Computed values

r²SCANh gives IrLi₄O₄ [I4/m, No. 87] an E_f of -1.7 eV atom⁻¹.
r2SCAN meta-GGA predicts that Ni₂WV [Cmmm, No. 65] has a net spin moment of 0.0 μB/atom.
HSE06+D3 predicts that CBi₂ [P2/m, No. 10] has a D_calc of 9.39 g/cc.
r²SCAN+rVV10 predicts that SiAs₂S₅ [P2₁/c, No. 14] has an E_f of -0.4 eV atom⁻¹.
r2SCAN meta-GGA predicts that D019 Fe₃Ge [P6₃/mmc, No. 194] has an E_f of 0.0 eV atom⁻¹.
r2SCAN meta-GGA predicts that ZnPbO₃ [R3̄, No. 148] has a D_calc of 8.68 g/cc, an energy above the convex hull of competing phases of 39 meV atom⁻¹ and an E_coh of 3.76 eV atom⁻¹.
r2SCAN meta-GGA gives BaAg3GaSe4 [I222] a D_calc of 6.42 g/cc, an E_coh of 3.45 eV atom⁻¹ and a DOS(E_F) of 0.008 per eV per atom.
r²SCAN+rVV10 gives Cr₂CoCuTe₆ [R3m, No. 160] a D_calc of 6.85 g/cc, an energy above the convex hull of competing phases of 30 meV atom⁻¹, an E_coh of 3.47 eV atom⁻¹ and a DOS(E_F) of 0.38 per eV per atom.
r²SCAN+rVV10 gives In₂Ge₂S₃ [P3̄m1, No. 164] an average volume per atom of 24 A^3/atom.
r2SCAN meta-GGA predicts that PdRh₃Fe₈ [Immm, No. 71] has a bulk modulus B_0 of 198 GPa.
r2SCAN meta-GGA predicts that TiK₄O₄ [P4̄2₁c, No. 114] has an E_f of -2.2 eV atom⁻¹.
r2SCAN meta-GGA predicts that Ta3Te [P4/nmm] has a bulk modulus B_0 of 61 GPa.
r²SCAN+U predicts that LiFe₂O₅B [Pbam, No. 55] has a bulk modulus B_0 of 145 GPa.
r2SCAN meta-GGA predicts that YAuGe [P63mc] has a shear modulus of 48 GPa and a Young's modulus E of 125 GPa.
r²SCAN+U predicts that ZrTi2O5 [P21/c] has an average volume per atom of 11 A^3/atom.
r²SCAN+U gives HfFeF₆ [Immm, No. 71] an E_f of -3.5 eV atom⁻¹.